Simulation summary

We ran RPBE ΔSCF on r2SCAN+rVV10 geometries on a C atom (bonded to H and 2 C, and to Ru of the surface; C-C 1.44 Å, C-surface Ru 2.17 Å; one of 2 alike) of intact adsorbed PhSH on clean Ru(0001) (surface concentration Γ = 0.99 nm⁻²) (remark: not checked against measurements; at best metastable, as a reacted form is lower) and found that its core-level C 1s binding-energy shift (relative to C bonded to H and 2 C in gaseous PhSH, 1.39 and 1.39 Å from its heavy neighbours, after adding the adsorbate-free surface's work function) is -1.10 eV.

We ran HSE06 ΔSCF on r2SCAN+rVV10 geometries on a C atom (bonded to H, 2 C and Y; one of 15 alike) of intact adsorbed YCp3 on (101)-oriented α-cristobalite SiO2 with a single-silanol surface concentration of 4.9 × 10¹⁴ cm⁻² (surface concentration Γ = 0.61 nm⁻²) (remark: not checked against measurements) and found that its core-level C 1s binding-energy shift (relative to C bonded to H, 2 C and Y in gaseous YCp3) is -0.54 eV.

When a C atom (bonded to 2 H and 2 C; one of 2 alike) of intact adsorbed (1,3-cyclohexadiene)(methylcyclopentadienyl)iridium on Ir(111) with one fcc-bound O atom per four top-layer Ir atoms (2×2 periodicity) (surface concentration Γ = 0.98 nm⁻²) is calculated with PBEsol ΔSCF on r2SCAN+rVV10 geometries (remark: not checked against measurements; the hole is probably overscreened in this small cell), the core-level C 1s binding-energy shift (relative to C bonded to 2 H and 2 C in gaseous Ir(MeCp)(chd), after adding the adsorbate-free surface's work function) is 0.27 eV.

We ran r2SCAN ΔSCF on r2SCAN+rVV10 geometries on a C atom (bonded to O and 2 C; one of 2 alike) of intact adsorbed acetylacetone (enol) on amorphous HfO2 with 6.7 OH per nm² (coverage 0.84 per nm²) (remark: not checked against measurements; one small patch, and a learned potential made the glass; less sure, as electrons probably drifted into a level that the hole pulls down) and found that its core-level C 1s binding-energy shift (relative to C bonded to O and 2 C in gaseous Hacac, 1.25, 1.43 and 1.50 Å from its heavy neighbours) is -0.57 eV and its final-state (screening) part of the C 1s shift (relative to C bonded to O and 2 C in gaseous Hacac, 1.25, 1.43 and 1.50 Å from its heavy neighbours) is -1.42 eV.

When a C atom (in C12H27HfO3; bonded to O and 3 C; one of 3 alike) of the adsorbed product of the step O-H* + Hf(OtBu)4 → O-Hf(OtBu)3* + tBuOH on α-Al2O3 (0001) (hydroxylated, bridging OH: 15.3 nm⁻²) (surface concentration Γ = 0.73 nm⁻²) is calculated with r2SCAN ΔSCF on r2SCAN+rVV10 geometries (remark: not checked against measurements; the product may have lower forms), the core-level C 1s binding-energy shift (relative to C bonded to O and 3 C in gaseous Hf(OtBu)4) is -1.26 eV, the initial-state part of the C 1s shift (relative to C bonded to O and 3 C in gaseous Hf(OtBu)4) is -0.53 eV and the final-state (screening) part of the C 1s shift (relative to C bonded to O and 3 C in gaseous Hf(OtBu)4) is -0.73 eV.

When a C atom (bonded to H, 2 C and Ru; one of 8 alike) of intact adsorbed RuCp2 on bare β-Si3N4 (0001) surface (surface concentration Γ = 0.67 nm⁻²) is calculated with HSE06 ΔSCF on r2SCAN+rVV10 geometries (remark: not checked against measurements; the surface is metastable, as it has a lower form; partly dissociated, with a bond stretched by over 18%), the core-level C 1s binding-energy shift (relative to C bonded to H, 2 C and Ru in gaseous RuCp2) is 1.35 eV.

When a C atom (in C5HF6O2; bonded to 3 F and C; one of 2 alike) of reacted hexafluoroacetylacetone (enol) (split into C5HF6O2 (on Mo) and H (on O)) on Mo(110)-(2×1) with 0.5 ML of O in threefold hollow sites (surface concentration Γ = 0.89 nm⁻²) is calculated with r2SCAN ΔSCF on r2SCAN+rVV10 geometries (remark: not checked against measurements; other products may be lower), the core-level C 1s binding-energy shift (relative to C bonded to 3 F and C in gaseous Hhfac, 1.32, 1.34, 1.35 and 1.54 Å from its heavy neighbours, after adding the adsorbate-free surface's work function) is -2.47 eV, the initial-state part of the C 1s shift (relative to C bonded to 3 F and C in gaseous Hhfac, 1.32, 1.34, 1.35 and 1.54 Å from its heavy neighbours, after adding the adsorbate-free surface's work function) is 0.01 eV and the final-state (screening) part of the C 1s shift (relative to C bonded to 3 F and C in gaseous Hhfac, 1.32, 1.34, 1.35 and 1.54 Å from its heavy neighbours, after adding the adsorbate-free surface's work function) is -2.48 eV.

When a C atom (bonded to H, C and 2 Co) of intact adsorbed dicobalt hexacarbonyl tert-butylacetylene on clean Rh(111) (surface concentration Γ = 1.01 nm⁻²) is calculated with RPBE ΔSCF on r2SCAN+rVV10 geometries (remark: not checked against measurements; at best metastable, as a reacted form is lower), the core-level C 1s binding-energy shift (relative to C bonded to H, C and 2 Co in gaseous CCTBA, after adding the adsorbate-free surface's work function) is -1.55 eV.

When a C atom (in C2H5O2; bonded to H, 2 O and C) of reacted acetic acid (turned into C2H5O2 (with H from the slab, on Si)) on Si(111):H with a single H on every topmost Si atom (surface concentration Γ = 0.87 nm⁻²) is calculated with HSE06 ΔSCF on r2SCAN+rVV10 geometries (remark: not checked against measurements; other products may be lower), the core-level C 1s binding-energy shift (relative to C bonded to 2 O and C in gaseous AcOH) is -2.77 eV.

We ran PBEsol ΔSCF on r2SCAN+rVV10 geometries on a C atom (bonded to O and Ru, and to 3 W of the surface; one of 3 alike) of intact adsorbed tricarbonyl(2,3-dimethylbutadiene)ruthenium on clean W(110) (surface concentration Γ = 0.88 nm⁻²) (remark: not checked against measurements; at best metastable, as a reacted form is lower) and found that its core-level C 1s binding-energy shift (relative to C bonded to O and Ru in gaseous Ru(dmbd)(CO)3, after adding the adsorbate-free surface's work function) is -3.07 eV.